Simulation summary

[r2SCAN+rVV10] pristine copper (110) substrate, surface Cu atom (bonded to 7 Cu, and to N of the adsorbate; 0.1 Å above the adsorbate-free surface's top heavy atom; one of 3 alike) beside the adsorbed product of the step N2H4 → NHNH2* + H* (N2H4 dissociates at a bond to H), θ = 0.93 nm⁻² (remark: the product may have lower forms): min. Cu-Cu bond distance = 2.46 Å, longest Cu–Cu bond length = 2.60 Å, bond length between surface Cu and adsorbate N = 2.16 Å